First-principles data

Task: estimate the HSE06@PBE result for Hf3Ge3N8 (Imm2).
Answer: calculated band gap 1.82 eV

Q: What does PBE give for Sr2WO4 (I4/mmm) (remark: doubtful: it includes the strain energy of another functional's geometry)?
A: The heat of formation is -2.45 eV per atom.

Q: What does PBEsol+D3(BJ) give for NaSb (F-43m) (remark: doubtful: it includes the strain energy of another functional's geometry)?
A: The total energy with respect to the P21/c structure is 1101 meV atom⁻¹.

Task: estimate the PW91 result for SnGeN2 (Ima2) (+1.5% biaxial strain in the (001) plane).
Answer: calculated lowest direct band-gap energy E_dir 1.522 eV

Task: estimate the PET-OMat-S (machine-learned potential) result for Hf3Nb3C2N4 (Cm).
Answer: B0 261 GPa

Task: estimate the r²SCAN+rVV10 result for Hg3Te2S (I4/mmm) (at 3 GPa).
Answer: volume per atom 24.5 Å3/atom

Q: What does PBEsol give for TiCrN2 (P-3m1) (-0.5% biaxial strain in the (0001) plane)?
A: The lattice strain perpendicular to the (0001) planes is 0.375 %.

Experimentally, unstrained C (graphite, P63/mmc) has a highest zone-centre phonon of 1588 cm⁻¹ (E1u infrared-active mode, infrared spectroscopy).
Q: What does GFN1-xTB (tight binding) give for graphite (C) (P63/mmc) (+1% biaxial strain in the (0001) plane) (remark: without LO-TO splitting)?
A: The highest Γ-point phonon frequency is 1443 cm^-1.

Task: estimate the PBEsol result for Bi2InN3 (P-3m1).
Answer: B0 147 GPa

Q: What does MACE-MPA-0 (machine-learned potential) give for InGa2AlS6 (R3)?
A: The heat of formation is -0.60 eV per atom.

Q: What does HSE06@PBE give for CdMg2O3 (I-4m2)?
A: The calculated band gap is 2.87 eV.

Task: estimate the PBE result for a 2D sheet of InBiSb4Se6Te3.
Answer: direction-averaged hole mass mh (harmonic mean) 0.547 m0